## W4RuNi (R-3m)
DFT (PBEsol) results
average DOS within approximately ±0.2 eV of the Fermi level: 1.007 states/eV per atom

## cubic MgPt (No. 198), biaxial ε$_{∥}$ = -0.5%, (001) plane
WC results
average DOS within approximately ±0.2 eV of the Fermi level: 0.406 states/eV per atom

## HfSeTe, sheet, cell parameters taken from MoSeTe
DFT (PBE) results
average DOS within approximately ±0.2 eV of the Fermi level: 0.398 states/eV per atom

## monoclinic Bi$_{4}$P$_{3}$Cl$_{3}$ (No. 12), biaxial ε$_{∥}$ = -2.25%, (001) plane
PBE+D3(BJ) results
average DOS within approximately ±0.2 eV of the Fermi level: 0.319 states/eV per atom
strain energy: 4.720 meV/atom
average in-plane normal stress (+ tensile, − compressive): -1.196 GPa

## hexagonal Ru$_{5}$Pt (No. 187)
DFT (PBEsol) results
average DOS within approximately ±0.2 eV of the Fermi level: 0.906 states/eV per atom
G$_{Hill}$: 170.9 GPa
modulus of elasticity (Hill average): 438.1 GPa
elastic stiffness coefficient c$_{11}$: 592.0 GPa
elastic stiffness coefficient c$_{12}$: 208.7 GPa
elastic stiffness coefficient c$_{13}$: 200.6 GPa

## Cu2NiSn (Pmmn), +4.5% biaxial strain in the (001) plane, other dimensions held
DFT (PBEsol) results
average DOS within approximately ±0.2 eV of the Fermi level: 0.461 states/eV per atom
strain energy: 48.95 meV/atom
average in-plane normal stress (+ tensile, − compressive): 11.75 GPa

## bcc Fe (No. 229)
DFT (r2SCAN) results
average DOS within approximately ±0.2 eV of the Fermi level: 0.757 states/eV per atom
Fermi velocity averaged over the Fermi surface: 4.453 10⁵ m/s
spin polarization near E$_{F}$: -67.46 %
G$_{Hill}$: 63.95 GPa
modulus of elasticity (Hill average): 171.9 GPa
elastic stiffness coefficient c$_{11}$: 227.3 GPa
lab value: shear modulus 81 GPa (bcc), Young's modulus 200 GPa (bcc, 298 K), C11 226 GPa (α, 298 K)

## VWC2 (R-3m)
DFT (PBEsol) results
average DOS within approximately ±0.2 eV of the Fermi level: 0.517 states/eV per atom
Fermi velocity averaged over the Fermi surface: 5.704 10⁵ m/s